Calculated properties

At the BEEF-vdW level, ordered Mg₀.₄Cd₀.₆S₀.₄Se₀.₆ (R3m) shows a calculated band gap of 1.06 eV.
According to r2SCAN+rVV10+SOC, In2Ga4TeS3Se2 (Cm) has an energy of mixing from InGa2Te2Se and InGa2S2Se in the Cm structure of 4.794 meV/atom.
According to BEEF-vdW, the barium platinum oxide Ba₃PtO₄ (I4/mmm) (+1% biaxial strain in (001), no Poisson relaxation) has a calculated band gap of 2.02 eV.
At the optB86b-vdW level, ordered Cd₀.₈Hg₀.₂S₀.₈Se₀.₂ (R3m) (remark: doubtful: it includes the strain energy of another functional's geometry) shows a formation energy of -0.56 eV/atom.
At the GGA-PBEsol level, intermetallic SrCdIn (C2/m) shows a volume of 28.2 Å³/atom.
At the r²SCAN level, Ga₂Se₂Te (Immm) (remark: doubtful) shows a density of states within about 0.2 eV of the Fermi level of 0.278 states/eV per atom.
At the HSE level, Cu2SnTe3 (Imm2) (at 1.5 GPa) (remark: doubtful) shows a calculated smallest direct gap of 0.356 eV.
At the LDA level, hexagonal LiO (P63/mmc) (+4.5% shear strain between [0001] and [11-20]) shows a lowest optical phonon at the zone centre (negative if imaginary) of 135.5 cm⁻¹, a mean electronic relative permittivity of 3.248 and a long-wavelength refractive index (mean over directions) of 1.802.